Calculated properties

Task: estimate the hybrid DFT (HSE06) result for Na3AlNb2O6 (R-3m, #166).
Answer: calculated band gap 2.49 eV

Q: What does hybrid DFT (HSE06) give for RbMn4O8 (P21/m, #11)?
A: The calculated least direct gap is 2.13 eV.